Computed values

Formula; Symmetry; Functional; Result
MnFeIr2; P4/mmm; DFT (r2SCAN); "reflectance at a wavelength of 450 nm 67 %; reflectance at a wavelength of 550 nm 69 %; reflectance at a wavelength of 633 nm 63 %; reflectance at a wavelength of 650 nm 63 %"
Th2Rh5Ge2 (thorium rhodium germanide); No. 123; DFT (r2SCAN); avg. Im ε_inter for λ from 800 to 2500 nm 40
KPbVO5 (potassium lead vanadium oxide); No. 15; DFT (r2SCAN); "occupation n_3p per K atom 6.0; occupied K 3p band center relative to the valence band maximum -10.46 eV; occupation n_6s per Pb atom 0.9; occupied Pb 6s band center relative to the valence band maximum -6.69 eV; occupation n_6p per Pb atom 0.8; occupied Pb 6p band center relative to the valence band maximum -3.26 eV"
CuAuGa2Te4; I-4; r²SCAN+rVV10; "copper electric field gradient (Vzz) 0.74 ×10²¹ V/m²; copper electric field gradient (EFG) asymmetry parameter 0.00; size of the Cu NMR quadrupolar coupling CQ 3.92 MHz; highest Cu NQR frequency 1.96 MHz; tellurium electric field gradient (Vzz) -23.2 ×10²¹ V/m²; tellurium electric field gradient (EFG) asymmetry parameter 0.80"